Ni2As (P4/nmm) by r2SCAN => resistivity times mean free path along worst axis 8.75 ×10⁻¹⁶ Ω m²
Ni3As2 (Ibam) by r2SCAN => resistivity times mean free path along worst axis 15.8 ×10⁻¹⁶ Ω m²
Sc2HfRu2 (Cmmm) by r2SCAN => resistivity times mean free path along worst axis 25.0 ×10⁻¹⁶ Ω m²
Pt5As (C2/m) by r2SCAN => resistivity times mean free path along worst axis 16.8 ×10⁻¹⁶ Ω m²
Sr2Mg5Zn3 (Cmc21) by r2SCAN => resistivity times mean free path along worst axis 36.7 ×10⁻¹⁶ Ω m²
RuSnSe (P2_1/c) by r2SCAN => resistivity times mean free path along worst axis 32.1 ×10⁻¹⁶ Ω m²
Rh8Hf (I4/mmm) by r2SCAN => resistivity times mean free path along worst axis 9.95 ×10⁻¹⁶ Ω m²
Zn11CuTi (C2/m) by r2SCAN => resistivity times mean free path along worst axis 24.3 ×10⁻¹⁶ Ω m²